Computed values

We ran DFT-r2SCAN on Si substituting for Al at the coincidence interface of Al-terminated θ-CuAl2(001) with TiN(001) (areal solute density 1/0.72 nm⁻², commensurate 1:4 surface cells, θ = 0°, ε(TiN) = 0.3%, 0.3%) (remark: not checked against measurements; an idealized interface, with no sites tried inside the TiN) and found that its free-surface segregation energy from a substitutional site in bulk CuAl2 (negative if bound), solute on the CuAl2 fracture surface is -0.21 eV.